First-principles data

polar Pca2₁ phase of ZrO$_2$ with 6.25 cat.% Bi and compensating vacancies on 1.56% of O sites, stress-free, one quasi-random Zr30Bi2O63 cell, uniform polarization reversal with oxygen crossing the cation planes, through Pbcm; r2SCAN+rVV10 (remark: this method missed its lab check; real films switch at far lower fields); intrinsic coercive field from the maximum slope of the switching path, forward: 14.4 MV/cm; intrinsic coercive field from the maximum slope of the switching path, backward: 13.1 MV/cm
first transition state in the aqueous cleavage of the Zn-O bond of Zn(OH)(H2O)2-OSn(OH)3 (a cluster model of an oxide of In, Ga, Zn or Sn, such as IGZO or ITO) by HF, 3 further explicit waters, etchant at 1 mol/L, a path on which the metal first binds the new group; at this point: Zn-F forms; B3LYP-D4/C-PCM; Zn–O(leaving group) distance: 1.973 angstrom; imaginary frequency magnitude: 124 cm⁻¹; forming Zn–F bond distance: 2.531 angstrom; angle θ between the incipient bond and the bond to the leaving group (LG): 91 deg
gas-phase reaction HfEt4 + NH3 → HfEt3(NH2) + C2H6; ωB97M-V//PBE0-D3(BJ) (remark: not checked against measurements); enthalpy of reaction at 298 K: -126.4 kJ mol⁻¹; reaction free energy at 298 K and 1 bar: -129 kJ mol⁻¹; reaction free energy at 500 K and 1 bar: -132 kJ mol⁻¹; reaction free energy at 700 K and 1 bar: -136 kJ mol⁻¹
bare wurtzite ZnO(10-10), reaction MoO2Cl2 → MoO2Cl* + Cl* (dissociative adsorption), 1.34 nm² cell; r2SCAN+rVV10; R(Mo-O) in the transition-state geometry, new bond: 2.71 angstrom; R(Cl-Zn) in the transition-state geometry, new bond: 2.43 angstrom; R(Mo-Cl) in the transition-state geometry, bond broken: 2.52 angstrom; lower bound on ν$_{imag}$ at the transition state: 49 cm⁻¹
CHCHCCHCH* → CHCHCCHC* + H* on C49 TiSi$_2$(021) (Si-terminated, a < c < b setting); rev-vdW-DF2; d$_{TS}$(C-H), breaking bond: 1.61 angstrom; abs(ν$_{imag}$) at the TS, rigid slab: 1011 cm⁻¹; q$_{ads}$(TS), net Bader charge: -3.08 e; ZPE correction to the forward barrier: -0.16 eV
Ge(110), with one H on each top Ge atom, etch step (*Ge)(*GeH)2GeH + HF(g) + HF(g) → (*Ge)(*GeH)2GeF + HF(g) + H2(g) (HF replacing H, with a second HF as the proton's relay), 1.36 nm² cell; r2SCAN+rVV10; ZPE correction to the activation energy from the adsorbed state: -0.11 eV; change in zero-point energy from the separated reactants to the transition state: 0.01 eV; ΔE$_{ZPE}$ (coadsorption of both molecules, before reaction): 0.12 eV; zero-point correction ΔE$_{ZPE}$ to the energy of reaction from isolated reactants to isolated products: -0.12 eV
amorphous InGaZnO_x (In/Ga/Zn molar ratio 1/2/1), In atom (neighbours O at 2.08, 2.11, 2.13, 2.15 and 2.19 Å; nearest metal Ga at 3.14 Å; 5.27 Å from the defect) at an O vacancy (charge +1; the missing O was bonded to 2 Ga and 1 Zn; nearest metals Zn at 1.8 Å, Ga at 1.9 Å, Ga at 2.3 Å, Ga at 2.9 Å and Ga at 3.6 Å); DFT (r2SCAN) (remark: a learned potential made the glass; this form is never the stable one in HSE06); N$_s$↑ − N$_s$↓ in the atom's PAW sphere: 0.005 electrons; p-projected spin density integrated over the atomic PAW sphere: 0.005 electrons; d-orbital spin population in the atom's PAW sphere: 0.002 electrons
elementary step SiHCH$_3$* + * → CH$_3$* + SiH* on Si-terminated TaSi$_2$(10-12); RPBE//rev-vdW-DF2 (remark: the surface itself rearranges); intrinsic activation energy of the surface step, from the adsorbed reactant: 1.26 eV
an isolated pair of neutral Ta and Ir atoms, lowest electronic state found; scalar-relativistic r2SCAN; energy of the HOMO with the atoms 1.6 Å apart: -3.98 eV; energy of the HOMO with the atoms 1.8 Å apart: -3.70 eV; energy of the HOMO with the atoms 2 Å apart: -4.05 eV
Zn at the Cu(111)/TiN(111) coincidence interface with Ti-terminated TiN, one solute atom per 0.66 nm², matched at 4:3 surface cells, rotated by 30°, TiN strained by -2.4% and -2.4%; DFT (r2SCAN) (remark: not checked against measurements; an idealized interface, with no sites tried inside the TiN; the conductor would break within itself first); free-surface segregation energy of a solute from a substitutional site in bulk Cu to the TiN fracture surface (negative if bound): 0.10 eV
dissociation of adsorbed CHCCHCCH into adsorbed CHCCHCC and H on Ru(0001); harmonic transition-state theory on optB88-vdW//rev-vdW-DF2 (remark: the same calculation in rev-vdW-DF2 missed its lab check on barriers); log10 k$_f$(200 °C) in s⁻¹: 5.1; log10 k$_f$(300 °C) in s⁻¹: 6.5; log10 k$_f$(400 °C) in s⁻¹: 7.5; log₁₀(k_−1/s⁻¹), reverse step, per site with θ = 1 for each reacting adsorbate, T = 300 °C: 6.5
HfCp(NMe2)3 adsorbed on bare rutile TiO2(110), coverage 0.87 per nm², intact; r2SCAN+rVV10 (remark: at best metastable, as a reacted form is lower in r2SCAN+rVV10); net Bader charge of the adsorbate: 0.22 e; VL shift upon adsorption: -1.55 eV